Q: What does rVV10 give for tungsten(VI) sulfide (space group P4/ncc, no. 130)?
A: The formation energy is -0.43 eV/atom.

Q: What does LDA give for Al3P2As (space group Imm2) (remark: doubtful: it includes the strain energy of another functional's geometry)?
A: The formation energy is -0.56 eV/atom.

Q: What does LDA give for Sr2MgAu (space group R3m, no. 160)?
A: The formation energy is -0.39 eV/atom.

Q: What does HSE give for ordered Ga1.5Al1.5N2As (space group P3m1, no. 156) (remark: doubtful: it includes the strain energy of another functional's geometry)?
A: The formation energy is -0.42 eV/atom.

Q: What does MACE-MPA-0 (machine-learned potential) give for VFe2Ni9 (space group Immm, no. 71)?
A: The formation energy is -0.12 eV/atom.

Task: estimate the r2SCAN+D3(BJ)-ATM result for Ag2ZrTeO6 (space group R3, no. 146).
Answer: formation energy -1.57 eV/atom

Task: estimate the GGA-PBEsol result for CsYSTe (space group R3m, no. 160).
Answer: formation energy -1.63 eV/atom

Task: estimate the N12 result for LaCuSb (space group P63/mmc, no. 194).
Answer: formation energy -0.82 eV/atom

Q: What does optPBE-vdW give for ordered Hf0.25Ti0.75Sn2 (space group P422, no. 89)?
A: The formation energy is -0.17 eV/atom.

Task: estimate the LDA result for SrCa2O3 (space group P-3m1).
Answer: formation energy -3.23 eV/atom

Task: estimate the HSE result for Pb2SnSTe2 (space group P-3m1, no. 164) (remark: doubtful: it includes the strain energy of another functional's geometry).
Answer: formation energy -0.41 eV/atom

Q: What does MS-PBEl give for Ba2LaPt3Sn3 (space group R32, no. 155)?
A: The formation energy is -0.82 eV/atom.